With r2SCAN meta-GGA, we obtain for Sn-119 Mossbauer data on Pt2 Sn4 Sr1 in Pnma, orthorhombic a mean isomer shift against CaSnO3 or SnO2 of 2.15 mm/s.
Calculations on Sn-119 Mossbauer data on Pt1 Rh2 Sn4 in R-3m, rhombohedral with r2SCAN meta-GGA yield a mean isomer shift against CaSnO3 or SnO2 of 1.81 mm/s.
Calculations on Sn-119 Mossbauer data on Ba4 O36 Si12 Sn3 Ti1 in P312, trigonal with r2SCAN meta-GGA yield a mean isomer shift against CaSnO3 or SnO2 of -0.19 mm/s.
Calculations on Sn-119 Mossbauer data on Ga2 Mn6 Sn4 Zr1 in P6/mmm, hexagonal with r2SCAN meta-GGA yield a mean isomer shift against CaSnO3 or SnO2 of 1.73 mm/s.
With r2SCAN meta-GGA, we obtain for Sn-119 Mossbauer data on C2 Sc3 Sn2 Ti1 in P3m1, trigonal a mean isomer shift against CaSnO3 or SnO2 of 2.18 mm/s.
Calculations on Sn-119 Mossbauer data on Mn4 Sm3 Sn4 in Immm, orthorhombic with r2SCAN meta-GGA yield a mean isomer shift against CaSnO3 or SnO2 of 1.70 mm/s.
Calculations on Sn-119 Mossbauer data on Ca2 Pt1 Rh1 Sn4 in Amm2, orthorhombic with r2SCAN meta-GGA yield a mean isomer shift against CaSnO3 or SnO2 of 1.93 mm/s.
Calculations on Sn-119 Mossbauer data on Cs2 Mg5 Sn3 in I4/mmm, tetragonal with r2SCAN meta-GGA yield a mean isomer shift against CaSnO3 or SnO2 of 1.99 mm/s.
Calculations on the 119Sn Mössbauer spectrum of Sr2AgSn8 in P4/mmm with r2SCAN meta-GGA yield a mean isomer shift against CaSnO3 or SnO2 of 2.65 mm/s.
With r2SCAN meta-GGA, we obtain for the 119Sn Mössbauer spectrum of RhSn2 in Cmce a mean isomer shift against CaSnO3 or SnO2 of 1.90 mm/s.
Calculations on Sn-119 Mossbauer data on La1 Ni2 Sn4 Sr1 in Amm2, orthorhombic with r2SCAN meta-GGA yield a mean isomer shift against CaSnO3 or SnO2 of 1.86 mm/s.
Calculations on Sn-119 Mossbauer data on Ba2 Mg1 Sn3 Zn4 in P-4m2, tetragonal with r2SCAN meta-GGA yield a mean isomer shift against CaSnO3 or SnO2 of 1.88 mm/s.
Calculations on Sn-119 Mossbauer data on As1 H1 O5 Sn1 in P-1, triclinic with r2SCAN meta-GGA yield a mean isomer shift against CaSnO3 or SnO2 of -0.09 mm/s.
With r2SCAN meta-GGA, we obtain for the 119Sn Mössbauer spectrum of Ca2Pd4Sn3As in P-4m2 a mean isomer shift against CaSnO3 or SnO2 of 1.88 mm/s.
Calculations on Sn-119 Mossbauer data on ordered Sr1.5Ca0.5Au3Sn2 in R-3m, rhombohedral with r2SCAN meta-GGA yield a mean isomer shift against CaSnO3 or SnO2 of 2.06 mm/s.
With r2SCAN+rVV10, we obtain for the 119Sn Mössbauer spectrum of AuSn2Sb in R3m a mean isomer shift against CaSnO3 or SnO2 of 2.53 mm/s.